We ran r2SCAN on Sc₂FeCo in I4/mmm and found that its heat of formation is -0.07 eV per atom. When Hg2CdSe2 in R-3m is calculated with PBEsol, the heat of formation is -0.23 eV per atom.